Calculations on Y6Bi5S [C2/m, no. 12] with DFT (r2SCAN) yield a Bi-site bond length averaged over the 6 nearest neighbours of 3.126 Å.